DFT results

| crystal | system | theory | density of states within about 0.4 eV of the Fermi energy [states/eV per atom] | spin polarization ratio near the Fermi energy [%] | net spin magnetization integrated over the cell [Bohr magnetons] | maximum atom-resolved spin moment [Bohr magnetons] |
|---|---|---|---|---|---|---|
| D019 Co<sub>3</sub>Mo | point defect W<sub>Mo</sub>, 1 out of 6 | DFT-PBEsol | 0.896 | -2.55 | 4.662 | 0.319 |